Simulation summary

quaternary Heusler TiFeCoSn (110), slab thickness = 6.3 Å / LDA (remark: doubtful) / DOS near E_F (about ±0.2 eV) 1.172 states/eV per atom / spin polarisation of the electronic states near the Fermi level -26.86 % / maximum local spin moment 1.991 μ_B
MgTi2Nb (P4/mmm), (110) surface, 4.7 Å film / HSE / DOS near E_F (about ±0.2 eV) 0.951 states/eV per atom
SrIrZnSn (R3m), (11-20) surface, 6.6 Å film / GGA-PBEsol / DOS near E_F (about ±0.2 eV) 0.411 states/eV per atom
iridium aluminum silicide IrAl6Si2 (P-62m), (10-10) surface, slab thickness = 17.3 Å / r2SCAN+SOC / DOS near E_F (about ±0.2 eV) 0.196 states/eV per atom
Y-Pd-Ag compound Y3PdAg2 (P4/mmm), (110) surface, slab thickness = 5.0 Å / GGA-PBEsol / DOS near E_F (about ±0.2 eV) 0.943 states/eV per atom
ordered SrMg0.5Zn0.5 (110) (Fm-3m), slab thickness = 11.2 Å / r2SCAN+D3(BJ)-ATM / DOS near E_F (about ±0.2 eV) 0.879 states/eV per atom
Co-Cu-Al compound CoCu2Al4 (C2/m), (100) surface, slab thickness = 12.5 Å / r²SCAN / DOS near E_F (about ±0.2 eV) 0.486 states/eV per atom
Ba2Sr6Au (Fm-3m), (111) surface, 21.1 Å film / HSE (remark: doubtful) / DOS near E_F (about ±0.2 eV) 1.089 states/eV per atom
Sc-Hf-Ir compound Sc2HfIr3 (P4/mmm) / vdW-DF-cx / DOS near E_F (about ±0.2 eV) 0.382 states/eV per atom
La2Pd2Ge (P4/mbm), (101) surface, 10.6 Å film / HSE / DOS near E_F (about ±0.2 eV) 0.393 states/eV per atom
MnAuAg (I4mm), (100) surface, 5.0 Å film / GGA-PBEsol / DOS near E_F (about ±0.2 eV) 0.601 states/eV per atom / spin polarisation of the electronic states near the Fermi level -28.83 % / maximum local spin moment 4.185 μ_B
Hf2CrN3 (I4/mmm) / HSE / DOS near E_F (about ±0.2 eV) 0.167 states/eV per atom / spin polarisation of the electronic states near the Fermi level -17.28 % / maximum local spin moment 3.049 μ_B
lanthanum antimonide La2Sb (P4/nmm), (101) surface, slab thickness = 8.2 Å / r²SCAN / DOS near E_F (about ±0.2 eV) 1.147 states/eV per atom
Pt3Cu2In (Cmmm), (010) surface, 12.1 Å film / GGA-PBEsol / DOS near E_F (about ±0.2 eV) 0.396 states/eV per atom
Si4C3Ge (010) (Pmn2_1), slab thickness = 11.5 Å / v2-sregTM / DOS near E_F (about ±0.2 eV) 0.235 states/eV per atom
ZrTiNb2N4 (P3m1), (11-20) surface, 7.5 Å film / r2SCAN+D3(BJ)-ATM / DOS near E_F (about ±0.2 eV) 0.526 states/eV per atom
tantalum gallium carbide Ta4Ga2C, slab cut parallel to the (100) plane, thickness t ≈ 7 Å (ordered-cell indices) / GGA-PBEsol / DOS near E_F (about ±0.2 eV) 0.667 states/eV per atom
Nb-W compound Nb5W4 (I4/mmm), (110) surface, slab thickness = 13.7 Å / GGA-PBEsol / DOS near E_F (about ±0.2 eV) 0.842 states/eV per atom
TiRh2, (010) film, about 8 Å thick, with Ir for the outermost Rh / r²SCAN / DOS near E_F (about ±0.2 eV) 0.815 states/eV per atom
V3C (Pnma), (010) surface, 16.4 Å film / r²SCAN / DOS near E_F (about ±0.2 eV) 0.840 states/eV per atom
Au-Cu-In-Sn compound AuCu2InSn4 (P-3m1), (10-10) surface, slab thickness = 11.3 Å / r2SCAN+SOC / DOS near E_F (about ±0.2 eV) 0.334 states/eV per atom
strontium copper arsenide Sr2Cu6As5 (I4/mmm), (101) surface, slab thickness = 4.1 Å / r²SCAN / DOS near E_F (about ±0.2 eV) 0.245 states/eV per atom
BaTaSe3 (P63/mmc) / GAM / DOS near E_F (about ±0.2 eV) 0.409 states/eV per atom
Sc-Rh-Pt-Zn compound ScRhPtZn (F-43m), (110) surface, slab thickness = 6.6 Å / LDA / DOS near E_F (about ±0.2 eV) 0.371 states/eV per atom
V3S4 (C2/m), (110) surface, 15.3 Å film / SCAN+rVV10 (remark: not the ground state; doubtful) / DOS near E_F (about ±0.2 eV) 0.294 states/eV per atom / spin polarisation of the electronic states near the Fermi level 76.18 % / maximum local spin moment 1.994 μ_B
ordered TiIn0.8Ga0.2 (110) (P4/mmm), slab thickness = 6.2 Å / r²SCAN / DOS near E_F (about ±0.2 eV) 1.265 states/eV per atom
HfTiNiSi3 (Amm2), (010) surface, 5.6 Å film / r²SCAN / DOS near E_F (about ±0.2 eV) 0.901 states/eV per atom
hexagonal ZrO (10-11), slab thickness = 10.4 Å / r²SCAN / DOS near E_F (about ±0.2 eV) 0.205 states/eV per atom
magnesium zinc silicide Mg2ZnSi, slab cut parallel to the (010) plane, thickness ≈ 8 Å, indices referred to the ordered cell, Ca substituted for the outermost Mg / HSE / DOS near E_F (about ±0.2 eV) 0.391 states/eV per atom
VTaCSe2 (P3m1) / HSE06+D3(BJ) / DOS near E_F (about ±0.2 eV) 0.175 states/eV per atom
Ti-Co-Ga compound Ti2CoGa (P4/mmm), (110) surface, slab thickness = 3.9 Å / v2-sregTM / DOS near E_F (about ±0.2 eV) 0.969 states/eV per atom
strontium calcium gallium germanide Sr2CaGa2Ge2 (Immm) / GGA-PBEsol / DOS near E_F (about ±0.2 eV) 0.290 states/eV per atom / polycrystalline shear modulus in the Voigt-Reuss-Hill approximation 30.87 GPa / Hill Young's modulus E_H 75.47 GPa / Poisson's ratio from the Hill-averaged bulk and shear moduli 0.222 / longitudinal wave velocity of the polycrystalline aggregate 4.332 km/s / polycrystalline transverse sound velocity 2.588 km/s